compound & symmetry & system & functional & result \\
\hline
tetragonal AgK2F6 & I4/mmm, #139 & - & DFT (r2SCAN) & reaction energy for F2 evolution 1.14 eV per molecule; weight fraction released as F2 in the first step 6.3 % \\
monoclinic RhSbP & P21/c, #14 & - & DFT (r2SCAN) & crystal binding energy relative to isolated atoms 4.28 eV atom⁻¹; density of states at the Fermi level 0.156 per eV per atom \\
KAgTe & P4/nmm & temperature: 300, doping: 20 & DFT (r2SCAN) & Fermi surface complexity factor at room temperature for an electron concentration of 10²⁰ cm⁻³ 0.7; ratio of the maximum n-type power factor along the best axis to the worst-axis power factor at the same carrier concentration and 300 K 1.1; complexity factor (p-type, 10²⁰ carriers/cm³, 300 K) 1.5; p-type PF_best/PF_worst at room temperature and the optimal doping for the best axis 109.5 \\
Ac2NiH6 & P21/m & - & DFT (r2SCAN) & magnetization M 0.00 μB/atom \\
NaAgO2 & C2/m & - & hybrid DFT (HSE06) & theoretical lowest direct bandgap 2.67 eV \\
cubic Ba2LiNaH6 & Fm-3m, #225 & - & DFT (r2SCAN) & density 3.71 g/cm³; crystal binding energy relative to isolated atoms 2.62 eV atom⁻¹ \\
CoGa2 & Cmmm & - & DFT (PBE) & magnetization M 0.00 μB/atom \\
CeFe4Al8 & I4/mmm & - & DFT (PBE) & density 4.99 g/cm³; energy above the convex hull of competing phases -22 meV atom⁻¹; crystal binding energy relative to isolated atoms 4.37 eV atom⁻¹; density of states at the Fermi level 0.63 per eV per atom \\
monoclinic ZrPbSiO5 & C2/c, #15 & - & r2SCAN+rVV10 & density 6.19 g/cm³; crystal binding energy relative to isolated atoms 6.41 eV atom⁻¹ \\
V2FeB6 & P6/mmm & no spin & DFT (PBE) & ΔEf -0.53 eV atom⁻¹ \\
cubic Ir7Hf4Si6 & Im-3m, #229 & NSP calculation & DFT (PBE) & density 14.05 g/cm³; crystal binding energy relative to isolated atoms 7.10 eV atom⁻¹; density of states at the Fermi level 0.21 per eV per atom \\
rhombohedral Zr6BeI12 & R-3, #148 & - & r2SCAN+rVV10 & density 5.54 g/cm³; energy above the convex hull of competing phases -46 meV atom⁻¹; crystal binding energy relative to isolated atoms 4.06 eV atom⁻¹ \\